First-principles data

According to RPBE//r2SCAN+rVV10, the reaction O-H* + SiH3(NiPr2) → O-SiH3* + HNiPr2 (first ligand exchange) on hydroxylated rutile-SnO<sub>2</sub>(110) carrying 4.7 terminal OH nm⁻² and 4.7 bridging OH nm⁻² (slab model with a 1.29 nm² lateral cell) (remark: r2SCAN+rVV10 missed its lab check on barriers; a higher saddle may lie on the way; a lower path may exist; other bonds change too; sensitive to the slab's thickness; the by-product is still bonded) has a reverse activation barrier, largest minimum-to-saddle rise of -0.02 eV. According to r2SCAN+rVV10, a Si dangling bond (backed by three Si, a model of the Pb1 centre) near the interface of structural model 2 of the Si(001)/SiO<sub>2</sub> interface (1.1 Å into the Si from interface 2, total charge 0, reaction: Si• + HF → Si-F + H) (remark: one path at one site in one model; the released atom ends up bonded, not free; an end point may not be fully relaxed; the products have a lower arrangement; not checked against measurements) has a backward barrier of 1.46 eV and a reaction energy (negative = exothermic) of -0.17 eV. According to HSE06-D3(BJ)//r2SCAN+rVV10, the etch step (*Ge)GeF3 + HF(g) + HF(g) → *GeH + GeF4(g) + HF(g) (HF breaking the last Ge-Ge back bond, with a second HF as the proton's relay; once the site has reacted with 2 HF) on slab of Ge(111) whose top-layer atoms are each capped with one H (simulation box with 1.25 nm² in-plane area) (remark: r2SCAN+rVV10 missed its lab check on barriers; may include the relief of strain in an etched pit; other bonds change too) has a ΔE‡_rev (from an intermediate) of 0.93 eV. At the rev-vdW-DF2//r2SCAN+rVV10 level, the reaction O-H* + ZrCp(NMe2)3 → O-Zr(C5H5)(NMe2)2* + HNMe2 (first ligand exchange) on OH-terminated α-cristobalite SiO<sub>2</sub>(101), 4.9 single SiOH/nm² (slab model with a 1.63 nm² lateral cell) (remark: r2SCAN+rVV10 missed its lab check on barriers; a barrierless path may exist; a higher saddle may lie on the way; the saddle covers only a later part of the step; the saddle covers only part of the step) shows a reverse activation barrier measured from the adsorbed final state of 0.24 eV. At the rev-vdW-DF2//r2SCAN+rVV10 level, the etch step HF(g) → F (on 1 W) + H (on 1 O) (HF splitting its H-F bond, starting over W and O) on bare monoclinic WO3(001) (1.08 nm² cell) (remark: not checked against measurements; the product is barely a minimum) shows a barrier height for the reverse reaction of 0.00 eV. At the r2SCAN+rVV10 level, the etch step *OH + *OH → *O + H2O(g) (H2O forming from OH and a neighbouring OH; once the site has reacted with 2 HF) on RuO<sub>2</sub> (110) surface, no adsorbates (periodic surface cell, 1.18 nm² in area) (remark: not checked against measurements; other bonds change too; r2SCAN+rVV10's magnetism here may be an artefact; the initial surface may have a lower form) shows a reverse reaction barrier with the products still adsorbed of 1.35 eV. At the RPBE//r2SCAN+rVV10 level, the etch step *GaF + *NH + HF(g) + H2O(g) → *GaF-F + *NH-H + H2O(g) (HF splitting its H-F bond over GaF and NH, with H2O as the proton's relay) on GaN(10-10) with all outermost Ga and N atoms singly capped by F and H respectively (simulation box with 0.99 nm² in-plane area) (remark: not checked against measurements; a higher saddle may lie on the way; the saddle covers only a later part of the step; the saddle covers only part of the step) shows an E(TS) − E(adsorbed products) of 0.28 eV. According to HSE06-D3(BJ)//r2SCAN+rVV10 with a ωB97M-V cluster correction, the etch step (*N)2(*NH)Si(OH) + H2O(g) + NH3(g) → (*N)2Si(OH)2···*NH2 + NH3(g) (H2O adding across the Si-N back bond (to *NH), with NH3 as the proton's relay) on (0001) face of beta-Si<sub>3</sub>N<sub>4</sub> carrying 6.0 NH<sub>2</sub> and 6.0 NH groups per square nanometer (simulation box with 1.50 nm² in-plane area) (remark: r2SCAN+rVV10 missed its lab check on barriers; a higher saddle may lie on the way; a lower path may exist; the saddle covers only a later part of the step; the saddle covers only part of the step) has an E(TS) − E(adsorbed products) of 1.11 eV. According to HISS, a Si dangling bond (backed by two N and one O) near the interface of Si4O5N2 on Si(001) (1.9 Å into the amorphous Si4O5N2 from interface 1, total charge 0, reaction: Si-H + H2S → Si-SH + H2) (remark: one path at one site in one model; an end point may not be fully relaxed; the products have a lower arrangement; not checked against measurements) has a backward barrier of 2.23 eV and a reaction energy (negative = exothermic) of 0.29 eV. At the ωB97M-V//r2SCAN+rVV10 level, the reaction H2O(g) + H* → OH* + H2(g) (exchange with a surface group; the molecule's H atom bonds to the surface group's H atom, and the rest of the molecule stays on the surface) at a surface Al atom on H-covered AlN(0001) (H on three top atoms in four, 1.00 nm² cell) (remark: not checked against measurements; a higher saddle may lie on the way; the saddle covers only a later part of the step; the saddle covers only part of the step; the saddle may be that of another motion) shows a reverse activation barrier measured from the adsorbed final state of 0.01 eV. According to rev-vdW-DF2//r2SCAN+rVV10, the ligand transfer Cl* + Si(CH3)3(NMe2) → NMe2* + SiCl(CH3)3, which hands NMe2 to a top Hf atom (originally bonded to 4 O and 3 Cl) on chlorinated monoclinic HfO2(-111), with 9.2 Cl per nm² (1.31 nm² cell) (remark: r2SCAN+rVV10 missed its lab check on barriers; a far lower form of the product probably exists; a higher saddle may lie on the way; includes the strain of a crowded layer) has a reverse reaction barrier with the products still adsorbed of 1.21 eV. According to HSE06-D3(BJ)//r2SCAN+rVV10, the ligand transfer O* + COF2 → O-COF* + F*, which hands F to a top Y atom (originally bonded to 5 O) on bare (111) facet of bixbyite-structured Y<sub>2</sub>O<sub>3</sub> (periodic surface cell, 1.94 nm² in area) (remark: not checked against measurements; a higher saddle may lie on the way; the saddle covers only a later part of the step; the saddle covers only part of the step) has a barrier height for the reverse reaction of 1.46 eV.